Calculations on Pt$_5$BeSi$_2$ (P4/nmm) with r2SCAN yield an upshift of the highest-wavenumber Raman line at 1% compressive linear strain of 22.7 cm^-1.